| compound | symmetry | system | method | result | measured |
|---|---|---|---|---|---|
| TiAl3 intermetallic | Cmmm | - | DFT-PBEsol | DOS near EF (about ±0.2 eV) 0.562 states/eV per atom; mean Fermi velocity ⟨vF⟩ 4.629 10⁵ m/s | - |
| CsKTe (cesium potassium telluride) | F-43m | - | LDA+SOC | average electron effective mass 0.29 m0 | - |
| CaMgS2 (calcium magnesium sulfide) | Fd-3m | - | DFT-PBEsol | heat of formation -1.84 eV/atom | - |
| TaSn4S10 (tantalum tin sulfide) | P-3m1 | uniaxial strain ∥ [1-100]: -1.6% | DFT (r2SCAN) | calculated energy band gap 0.00 eV | - |
| Hf2CN | R-3m | - | DFT-PBEsol | DOS near EF (about ±0.2 eV) 0.231 states/eV per atom | - |
| wurtzite InP | P6_3mc | - | PBE+D3(BJ) | C33 127.6 GPa; C44 25.50 GPa; ν_VRH 0.293; Vickers hardness predicted by an empirical model 4.668 GPa; polycrystalline longitudinal sound velocity 4.748 km s⁻¹; isotropic aggregate VS 2.569 km s⁻¹ | InP (F-43m): Poisson's ratio = 0.36, microindentation hardness = 4.1 GPa, longitudinal speed of sound = 5.16 km/s, transverse speed of sound = 3.1 km/s |
| NbN | Fm-3m | - | DFT (LDA) | DOS near EF (about ±0.2 eV) 0.477 states/eV per atom; mean Fermi velocity ⟨vF⟩ 8.585 10⁵ m/s | - |
| GaAl2Bi3 intermetallic | Imm2 | - | r²SCAN+rVV10 | cell volume per atom 31.8 Å³/atom | - |